Calculated properties

formula & system & theory & remark & ⁶⁷Zn quadrupole coupling C_Q (eQV_zz/h) [MHz] \\
\hline
InGaZnO$_4$ with an amorphous structure & Zn atom (bonded to 4 O; 3.84 Å from the defect) at interstitial H (charge -1; as a hydroxyl; nearest metals Zn at 2.3 Å, Ga at 2.5 Å, Zn at 2.8 Å, Ga at 2.9 Å and Ga at 3.2 Å) & LAK on r²SCAN geometries & such values missed their lab check; a learned potential made the glass; it may ionize in a larger cell; metals trap two of the electrons, and in HSE06 such forms are almost never as stable as charge +1; includes a lasting rearrangement of the glass & -22.3 \\